Simulation summary

When Ti₂RuZn (space group P4/mmm, tetragonal) (+2% uniaxial strain along [001]) is calculated with r²SCAN, the mean transverse normal strain is -0.604 %.
We ran r²SCAN on ordered Hf₀.₅Zr₀.₅TaGe (space group I4mm, tetragonal) (-0.5% uniaxial strain along [110]) and found that its mean transverse normal strain is 0.073 %.
When ordered In₀.₅Al₀.₅N (space group P3m1, trigonal) (+0.8% uniaxial strain along [1-100]) is calculated with r²SCAN, the mean transverse normal strain is -0.210 %.
We ran HSE on ordered In₀.₂₅Al₀.₇₅Sb₀.₅P₀.₅ (space group P3m1, trigonal) (+0.5% uniaxial strain along [1-100]) and found that its mean transverse normal strain is -0.120 %.
When ordered Mg₀.₂Cd₀.₄Hg₀.₄Se (space group I4̄m2, tetragonal) (-1.2% uniaxial strain along [110]) is calculated with HSE, the mean transverse normal strain is 0.497 %.
When wurtzite BP (space group P6₃mc, hexagonal) (+2% uniaxial strain along [11-20]) is calculated with r²SCAN, the mean transverse normal strain is -0.165 %.
We ran r²SCAN on ordered ZnS₀.₂₅Se₀.₅Te₀.₂₅ (space group I4̄2m, tetragonal) (-3% uniaxial strain along [001]) and found that its mean transverse normal strain is 1.139 %.
When Pd₈Te (space group I4/mmm, tetragonal) (+1% uniaxial strain along [001]) is calculated with r²SCAN, the mean transverse normal strain is -0.421 %.
We ran r²SCAN on hexagonal CdSe (+0.75% uniaxial strain along [11-20]) and found that its mean transverse normal strain is -0.275 %.
When LaScIn₂O₆ (space group R3̄, rhombohedral) (-1.6% uniaxial strain along [11-20]) is calculated with r²SCAN, the mean transverse normal strain is 0.488 %.
We ran r²SCAN on SrZn₂F₆ (space group P3̄1m, trigonal) (+2% uniaxial strain along [1-100]) and found that its mean transverse normal strain is -0.822 %.
We ran r²SCAN on ZrAuAl (space group P6₃/mmc, hexagonal) (+1.5% uniaxial strain along [11-20]) and found that its mean transverse normal strain is -0.543 %.
We ran HSE on MgSO₄ (space group I4̄, tetragonal) (+1% uniaxial strain along [001]) and found that its mean transverse normal strain is -0.103 %.
We ran r²SCAN on KNa₄CuO₂Se (space group P4/mmm, tetragonal) (+1.5% uniaxial strain along [001]) and found that its mean transverse normal strain is -0.304 %.
We ran HSE on BaZnO₂ (space group P3₁21, trigonal) (-1% uniaxial strain along [1-100]) and found that its mean transverse normal strain is 0.343 %.
We ran r²SCAN on beta-MoGe₂ (-1.6% uniaxial strain along [001]) and found that its mean transverse normal strain is 0.304 %.